At the r2SCAN+U fit to orders level, orthorhombic V2O3F (Amm2) (transition: Curie) shows a spin-wave stiffness constant from a fit to the energies of magnetic configurations of 175 meV Å².
According to r2SCAN+U fit to orders, monoclinic chromium vanadium tungsten oxide (Cr2VWO8) (C2/m) (transition: Curie) has a spin-wave stiffness constant from a fit to the energies of magnetic configurations of 40 meV Å².
At the r2SCAN+U fit to orders level, orthorhombic cadmium manganese vanadium oxide (CdMnVO4) (Imma) (transition: Curie) shows a spin-wave stiffness constant from a fit to the energies of magnetic configurations of 19 meV Å².